1. trigonal V3Se2S4 in P3m1: hybrid DFT (HSE06) computed electronic band gap 0.00 eV
2. monoclinic Li2Sr2UTe5 in C2/m: hybrid DFT (HSE06) computed electronic band gap 1.53 eV